Computed values

Calculations on Li<sub>3</sub>SbS<sub>4</sub> (lithium tetrathioantimonate) in #121 with HSE06 yield a volume of 21.8 Å³/atom.
Calculations on Rb<sub>3</sub>PSe<sub>4</sub> in #161 with r2SCAN yield a volume of 34.6 Å³/atom.
With r2SCAN+rVV10, we obtain for K<sub>3</sub>AcI<sub>6</sub> in #5 a volume of 48.9 Å³/atom.
Calculations on ThUC<sub>2</sub> in #166 with r2SCAN yield a volume of 16.8 Å³/atom.
With r2SCAN, we obtain for Tm<sub>4</sub>Pt<sub>17</sub>Al<sub>3</sub> in #47 a volume of 16.0 Å³/atom.
Calculations on Sc<sub>2</sub>BC<sub>2</sub> in #139 with r2SCAN yield a volume of 11.9 Å³/atom.
With r2SCAN+rVV10, we obtain for CuAu-type NaBi a volume of 27.7 Å³/atom.
Calculations on BiSbF<sub>6</sub> in #146 with r2SCAN+rVV10 yield a volume of 14.9 Å³/atom.